DFT results

At the optB88-vdW//rev-vdW-DF2 level, CHC(C)CH(O)CC(ads) → CHC(C)CHO(ads) + C2(ads) on Ir(100) (remark: the same calculation in rev-vdW-DF2 missed its lab check) shows an activation barrier relative to the adsorbed reactant of 0.31 eV.
At the rev-vdW-DF2 level, *RuF₅ → *RuF₄ + *F on CH₃*-precovered Ru(0001), 5.9 CH₃* nm⁻² (1.02 nm² cell) (remark: this method missed its lab check on clean surfaces' barriers) shows an activation barrier relative to the adsorbed reactant of 0.71 eV, an apparent activation energy relative to the gas-phase reactant of -3.62 eV and a change in transition-state energy from the clean surface, with both energies relative to the gas of 0.52 eV.